First-principles data

## RuI adsorbate on Ru(0001)
rev-vdW-DF2 results
remark: a pose with a barely broken bond is lower; some starts fell apart, so it may be short-lived
shortest bond from adsorbate Ru to surface Ru: 2.35 Å
shortest bond from adsorbate I to surface Ru: 2.73 Å
Ru-I bond length within the adsorbate: 2.77 Å

## 3C-SiC in F-43m, Pt dopant on a Si site
G₀W₀@r2SCAN + r2SCAN relaxation energies results
remark: spin-orbit coupling matters here, and is left out; less sure for a partly filled d or f shell; not converged with the cell's size; not checked against measurements
transition level above valence band (+2/+1): 0.81 eV

## H_i in a-In-Ga-O (In:Ga = 2:1), number of atoms: 180, sample index: 8, Fermi level: CBM, reference: ½H2
HSE06 (relaxed in HSE06) results
remark: a learned potential made the glass; not checked against measurements
formation energy at the most stable site (charge +1): -1.29 eV
formation energy at the most stable site (charge -1, counting only the hydride at -1): 1.18 eV

## SiBrI* → SiI* + Br* on the Si/Ti-terminated C54-TiSi2(131) surface (lattice parameters a < b < c)
harmonic transition-state theory on rev-vdW-DF2 results
remark: this method missed its lab check on barriers; a bond is so stretched that an adsorbate may be little more than its pieces; the barrier may be far too high, as the path may not begin at the reactant's lowest pose; the saddle is mainly another motion than the bond's breaking
log10 of the forward rate constant in s⁻¹ (200 °C): 3.6
log10 of the forward rate constant in s⁻¹ (300 °C): 5.2
log10 of the forward rate constant in s⁻¹ (400 °C): 6.3

## an extra Ca atom in organosilicate glass (SiCOH) with CH2 as a quarter of its bridges, charge +2, mean over cells' lowest sites
DFT (r2SCAN) results
remark: the glass is a bond-switching model
Bader charge of Ca: 1.70 e
net spin moment: 0 μB

## diamond cubic Si in Fd-3m, substitutional Mn atom, charge -2, spin 5/2, about Td symmetry, nucleus: Si with 4 Si at 2.35 to 2.36 Å, 7.71 Å from the atom with the most spin, mean of 12 alike
hybrid DFT (HSE06) results
remark: the isotropic part lacks core polarization
principal ²⁹Si hyperfine value (smallest in size): -0.41 MHz
principal ²⁹Si hyperfine value (middle in size): -0.45 MHz
principal ²⁹Si hyperfine value (largest in size): -0.74 MHz

## Ir(CH2CHCH2)(CO)2(a) → Ir(CO)2(a) + CH2CHCH2(a) on the iridium (111) surface
RPBE//rev-vdW-DF2 results
activation barrier from the adsorbed reactant: 1.04 eV

## amorphous InGaZnO4 of low density (5.24 g/cm³), Ga atom (bonded to 4 O at 1.81 to 1.89 Å) (the 2nd highest in coupling of 3 such), defect-free, quenched sample 1
r2SCAN with semicore states results
remark: such values missed their lab check; a learned potential made the glass
quadrupole coupling C_Q of ⁷¹Ga: 14.8 MHz

## low quartz (SiO2), As dopant on a Si site, charge +1, atom: O with 1 As at 1.68 Å and 1 Si at 1.68 Å, 1.7 Å from the defect
PBEsol ΔSCF on r2SCAN geometries results
remark: such values missed their lab check
core-level O 1s binding-energy shift (relative to the perfect crystal): 1.96 eV

## amorphous Al2O3 with 7.2 OH/nm², Mo(CO)6 adsorbed on a full inhibitor layer of 2,2,6,6-tetramethyl-3,5-heptanedione (enol) (bound by Hthd + OH* → C11H19O2* + H2O; 1.8 per nm²), lateral cell area 1.11 nm², under 10 Pa of gas
transition-state theory on HSE06-D3(BJ)//r2SCAN+rVV10 results
remark: not checked against measurements; one patch of a glass that a learned potential made; the slab has a lower form; with estimated vibrations
log10 of the equilibrium fractional coverage by the intact molecule, ignoring reactions (250 °C): -9.2

## bare (110) face of molybdenum, reaction [C4H7O]* + Mo(cht)(CO)3 → [C4H7O]Mo(cht)(CO)2* + CO (Mo(cht)(CO)3 = tricarbonyl(cycloheptatriene)molybdenum) at a full inhibitor layer of butanal (bound by butanal → C4H7O* + ½ H2; 5.9 per nm²), less one molecule per cell,, lateral cell area 1.54 nm², under 10 Pa of gas
transition-state theory on rev-vdW-DF2//r2SCAN+rVV10 results
remark: not checked against measurements; a spectator ligand has slipped on or left its metal; an unconfirmed saddle; with estimated vibrations
log10 of the net rate per site in s⁻¹, ignoring competing reactions (150 °C): -32.9
log10 of the net rate per site in s⁻¹, ignoring competing reactions (250 °C): -27.5
log10 of the net rate per site in s⁻¹, ignoring competing reactions (350 °C): -23.7

## O vacancy with added F near the interface of amorphous Al2O3 on β-Ga2O3(-201), a-Al2O3 side of interface 1, d = 1.1 Å
hybrid DFT (HSE06) results
remark: one site in one model; not checked against measurements
binding energy (positive if bound) relative to interstitial F 5.2 Å into the amorphous Al2O3 (Fermi level at the CBM of β-Ga2O3): 2.52 eV

## loss of one H atom from adsorbed CH3CHC(O)CHCHC to the Rh(211) surface, leaving CH2CHC(O)CHCHC* and H*
rev-vdW-DF2 results
remark: this method missed its lab check
activation barrier from the adsorbed reactant: 0.29 eV

## Cu in Fm-3m, Cl-N pair (Cl on Cu's site and interstitial N), 108-site supercell, 3.25 Å apart, sharing no host neighbours, N beside 6 Cu
DFT (r2SCAN) results
remark: not checked against measurements
binding energy (positive if they attract): 0.331 eV

## bare CoSi2(111), ending in a Si-Co-Si trilayer, Cl atom (in Cl2In; bonded to In) of reacted InCl3 (split into Cl2In (on Co and Si) and Cl (on Co and Si)), coverage 0.91 per nm²
r2SCAN ΔSCF on r2SCAN+rVV10 geometries results
remark: not checked against measurements; other products may be lower; a charge-transfer final state, so the main line may lie higher
core-level Cl 2p3/2 binding-energy shift (relative to Cl bonded to In in gaseous InCl3, after adding the adsorbate-free surface's work function): -2.30 eV
final-state (screening) part of the Cl 2p3/2 shift (relative to Cl bonded to In in gaseous InCl3, after adding the adsorbate-free surface's work function): -2.02 eV

## gaseous TeI4, name: tellurium tetraiodide
ωB97M-V without VV10//ωB97X-D3(BJ) results
remark: not checked against measurements
mean static electronic polarizability: 30.9 Å³

## layered h-AlN (constrained flat) doped with 8.33 cat.% Be and with O on 8.33% of the anion sites, relaxed lattice parameters and positions (zero stress), one Al44Be4N44O4 SQS, no configurational averaging
DFT (r2SCAN) results
remark: not checked against measurements
energy relative to the wurtzite phase: 229.8 meV per formula unit

## gaseous 4-CF3C6H4NH2, name: 4-(trifluoromethyl)aniline
r2SCAN-D4//ωB97X-D3(BJ) results
remark: this method's mean absolute error is over its lab check's limit
vertical ionization energy: 8.18 eV

## adsorbate-free W (110) facet, N atom (in C8H23HfN4; bonded to 2 C and Hf, and to W of the surface; one of 3 alike) of reacted Hf(NMe2)4 (split into C8H23HfN4 (on W) and H (on W)), 0.88 nm⁻² coverage
r2SCAN on r2SCAN+rVV10 geometries results
remark: other products may be lower
Bader charge of N (ground state): -1.29 e
Bader charge of N (with the core hole, counting its charge): -1.22 e
adsorbate's gain of Bader electrons with the core hole (which overstates the charge transfer): 0.60
range of the initial-state N 1s shifts over the like atoms (highest less lowest): 0.30 eV

## V_O defect in amorphous In-Ga-Zn oxide, In/Ga/Zn = 3/1/2, number of atoms: 168, sample index: 7, Fermi level: CBM, reference: ½O2
DD-PBE0 results
remark: a learned potential made the glass; not checked against measurements
formation energy at the most stable site (charge +2): 2.04 eV
formation energy at the most stable site (charge 0): 2.70 eV

## adsorbed SiCl3OCH(CH2N(CH3)2)(CH3) on the Si-terminated NiSi2(111) surface
detailed balance with unit sticking on rev-vdW-DF2 results
remark: this method missed its lab check on binding energies
log10 of the desorption rate constant in s⁻¹ (200 °C): 7.7
log10 of the desorption rate constant in s⁻¹ (300 °C): 9.5
log10 of the desorption rate constant in s⁻¹ (400 °C): 10.9

## the gas-phase dissociation SiCl3Br → SiCl3 + Br
ωB97M-V//ωB97X-D3(BJ) results
remark: not checked against measurements
bond dissociation energy at 0 K: 3.91 eV

## vacuum-separated Hf0.5Zr0.5O2 (101) slab containing 8 cation planes and constructed from the non-centrosymmetric orthorhombic structure (space group Pca2_1), P ∥ c, alt. Hf/Zr planes, F⁻ ads. on (+) face, O swapped for F on (−) face, 1 each per 37 Å²
HSE06 on r2SCAN+rVV10 geometries results
remark: not checked against measurements; the k-mesh can miss a band edge
ionisation energy (polarization's positive face): 7.63 eV
ionisation energy (polarization's negative face): 8.11 eV
electron affinity (polarization's positive face): 2.44 eV
electron affinity (polarization's negative face): 2.92 eV
computed band gap (counting any surface states): 5.19 eV

## β-Si3N4(0001) covered with NH2 (6.0 nm⁻²) and NH (6.0 nm⁻²), band of the bend of NH bonded to two Si (one mode per cell) at the reacting site after the step N-MoF5* + NH3 → N-MoF4(NH2)* + HF (earlier: MoF6 binds at N-H and loses F as HF; one surface proton had also moved), lateral cell size 1.5 nm²
DFT (PBEsol) results
remark: such values missed their lab check in r2SCAN+rVV10; the product may have lower forms
harmonic wavenumber: 1128 cm-1

## gas-phase dissociation HfCp2F2 → HfCpF2 + Cp
r2SCAN-D4//ωB97X-D3(BJ) results
remark: not checked against measurements
bond dissociation energy at 0 K: 3.81 eV

## an isolated pair of neutral N and Mg atoms, lowest electronic state found, spin-unrestricted
scalar-relativistic r2SCAN results
expectation value of S² (0.7 Å apart): 0.75
expectation value of S² (0.8 Å apart): 0.75
expectation value of S² (0.9 Å apart): 0.75
expectation value of S² (1 Å apart): 0.75
expectation value of S² (1.1 Å apart): 0.75
expectation value of S² (1.2 Å apart): 0.75

## amorphous In2O3 containing one interstitial O2 molecule, averaged over void-adjacent sites
DFT (r2SCAN) results
remark: a learned potential made the glass; not checked against measurements, and a related check on crystals missed
transition level below conduction band (0/-2): 0.15 eV
transition level below conduction band (0/-1): 0.22 eV
transition level below conduction band (-1/-2): 0.06 eV

## CuAu in P4/mmm, slip by 1/6[11-2] on (111)
RPBE on r2SCAN geometries results
remark: not checked against measurements; the energy rises all the way to the end
unstable stacking fault energy (relaxed only along the normal): 175 mJ/m²

## wurtzite MgO with 5 Be for Mg in 16 formula units, P1, one SQS, σij = 0
r2SCAN+rVV10 results
remark: not checked against measurements; the wurtzite cell's phonons weren't tested
mean bond length of Mg: 1.964 Å
effective coordination number of Mg: 4.1
mean bond length of Be: 1.669 Å
effective coordination number of Be: 3.7

## gas-phase ligand exchange Pt(CH3)3Cp + AlH3 → PtH(CH3)3 + AlH2Cp
ωB97X-D3(BJ) results
Pt-C distance (reacting bond in the first reactant): 2.32 Å
Pt-C Mayer bond order (reacting bond in the first reactant): 1.37
Hirshfeld charge on the Pt in the first reactant: 0.49 e
Al-H distance (reacting bond in the second reactant): 1.59 Å
Al-H Mayer bond order (reacting bond in the second reactant): 0.95
Hirshfeld charge on the Al in the second reactant: 0.49 e

## Cu2O(100) with 5.6 bridging OH per 100 Å² (model for the native oxide on copper), reaction O-H* + Hf(OtBu)4 → O-Hf(OtBu)3* + tBuOH (Hf(OtBu)4 = tetrakis(tert-butoxo)hafnium), lateral cell area 1.43 nm², under 10 Pa of gas
transition-state theory on rev-vdW-DF2//r2SCAN+rVV10 results
remark: this method missed its lab check on sticking probabilities; crowded by its periodic images; includes a rearrangement of the surface
Arrhenius activation energy of the reaction from the adsorbed state (250 °C): 0.19 eV
log10 of the rate constant of the reaction from the adsorbed state in s⁻¹ (250 °C): 11.4

## solid Al(C17H32N3)(Me)2 (C17H32N3 has SMILES CCN(CC)C(=NC1CCCCC1)[N-]C1CCCCC1), molecular crystal, space group C2/c, 2 formula units per primitive cell
r2SCAN+rVV10//rev-vdW-DF2 results
remark: the same calculation in rev-vdW-DF2 missed its lab check on differences between like compounds
static sublimation energy (no vibrations): 144.1 kJ/mol
sublimation enthalpy at 298 K: 140.8 kJ/mol